{"compound": "gaseous PtCp2⁻", "system": "doublet, rearranged, anion of: bis(cyclopentadienyl)platinum", "method": "ωB97X-D3(BJ)", "q_Hirshfeld(Pt) [e]": 0.20, "net Hirshfeld spin population at the Pt site": 0.52}